Formula  System  Method  Remark  Binding energy of H referenced to interstitial H (9.1 Å into In0.5Ga0.5As), Fermi energy at the VBM of In0.5Ga0.5As, positive = bound [eV]  ΔE_b (positive if bound) with respect to H_i 9.1 Å deep in the In0.5Ga0.5As, E_F at midgap(In0.5Ga0.5As) [eV]  H binding energy, interstitial reference 9.1 Å into the In0.5Ga0.5As (positive = bound), n-type limit with E_F at the In0.5Ga0.5As CBM [eV]
Si on As's site with added H near the interface of Al2O3 on As-terminated In0.5Ga0.5As(001)  3.8 Å into the In0.5Ga0.5As from interface 1, the upper As-terminated (001) face of In0.5Ga0.5As against Al2O3  HSE06  one site in one model; not checked against measurements  0.96  0.96  0.96